Computed values

- In-Ga-Zn oxide (amorphous, 1:3:2 metal atomic ratio), O atom (bonded to 1 In, 2 Ga and 1 Zn; 3.31 Å from the defect) at an O vacancy holding one H (charge -1; as H on metal; the missing O was bonded to 2 Ga and 1 Zn; nearest metals Zn at 1.2 Å, Ga at 1.8 Å, Ga at 2.2 Å, Zn at 3.1 Å and Zn at 3.6 Å): LAK on r2SCAN geometries (remark: such values missed their lab check; a learned potential made the glass; metals trap two of the electrons, and in HSE06 such forms are almost never as stable as charge +1; includes a lasting rearrangement of the glass) C_Q(¹⁷O) 2.68 MHz
- amorphous InGaZnO4 quenched at 270 K/ps, O atom (bonded to 2 In and 2 Zn; 3.23 Å from the defect) at an O vacancy holding two H (charge 0; as two H on metals; the missing O was bonded to 3 Zn; nearest metals Zn at 1.6 Å, Zn at 2.1 Å, Zn at 2.3 Å, Zn at 3.1 Å and In at 3.7 Å): HSE06 on r2SCAN geometries (remark: such values missed their lab check; a learned potential made the glass) C_Q(¹⁷O) -2.03 MHz